First-principles data

cyclo[C(CH)CHCHCHCH]* → CHCHCHCHCCH* on Ir(100) by r²SCAN+rVV10//rev-vdW-DF2 (remark: the same calculation in rev-vdW-DF2 missed its lab check) => activation energy from the adsorbed reactant 0.80 eV
reaction (CH3)2NNH2* → N(CH3)2* + NH2* on Rh(111) precovered with 1.9 acac per nm², 1.57 nm² cell, acac: acetylacetonate by rev-vdW-DF2 (remark: this method missed its lab check on clean surfaces' barriers) => activation energy from the adsorbed reactant 0.60 eV